Computed values

Formula & Space group & System & Method & Result \\
\hline
beta-tin & I41/amd, tetragonal & +4.5% biaxial strain in the (001) plane & DFT (PBEsol) & density of states within about 0.2 eV of the Fermi level 0.520 states/eV per atom; mean Fermi velocity 12.52 10⁵ m/s; Drude plasma energy (mean over directions) 9.202 eV; Drude plasma energy (in the basal plane) 9.499 eV; Drude plasma energy (along c) 8.579 eV; resistivity times mean free path, ρλ (mean over directions) 7.927 10⁻¹⁶ Ω m² \\
Hf2Ge & I4/mcm, tetragonal & at 6 GPa & PW91 & density of states within about 0.2 eV of the Fermi level 0.381 states/eV per atom \\